Calculated properties

Ca4Al3GaAs4O4 (space group Cm) | HSE06 | avg. NN distance (Al) 1.750 Å | avg. NN distance (Ga) 1.864 Å
Al2In2NPAs2 (space group Pmm2) | r2SCAN | avg. NN distance (Al) 2.216 Å
Al2In3NAs3Sb (space group Cm) | r2SCAN | avg. NN distance (Al) 1.878 Å | avg. NN distance (In) 2.532 Å